DFT results

1. interstitial O defect in the near-interface region of a SiO2/4H-SiC(11-20) stack, 1.1 Å into the 4H-SiC from interface 2, bonded to 2 Si at charge 0, bonded to 2 Si at charge -2, Fermi level at the VBM of 4H-SiC, against O2 molecules: HISS (remark: one site in one model; its rebonding leaves an atom further out short of a bond; not converged with the cell's size; its depth differs with its charge; not checked against measurements) formation energy of the -2 charge state 5.04 eV
2. CHCF2 adsorbed on Ir(100): RPBE//rev-vdW-DF2 (remark: the same calculation in rev-vdW-DF2 missed its lab check) formation energy relative to CH4(g), HF(g) and H2(g) 3.68 eV